{"compound": "gas-phase dissociation C7F8 → C7F7 (SMILES F[C](F)c1c(F)c(F)c(F)c(F)c1F) + F", "system": "parent molecule: octafluorotoluene", "method": "ωB97M-V//ωB97X-D3(BJ)", "remark": "not checked against measurements", "bond dissociation energy (BDE) at 0 K [eV]": 5.04}
{"compound": "gas-phase dissociation In(NHMe) → In + NHMe", "method": "CCSD(T)//ωB97X-D3(BJ)", "remark": "not checked against measurements", "bond dissociation energy (BDE) at 0 K [eV]": 2.74}